rhombohedral Cd1 Pb3 S2 Se2 [R3m, no. 160], (11-20)-plane biaxial strain: -2.25% | TASK | direction-averaged hole mass mh (harmonic mean): 0.327 m_0
tetragonal germanium diselenide (GeSe2) [I-42d, no. 122], pressurized to 6 GPa | r2SCAN | V/N: 23.2 A^3/atom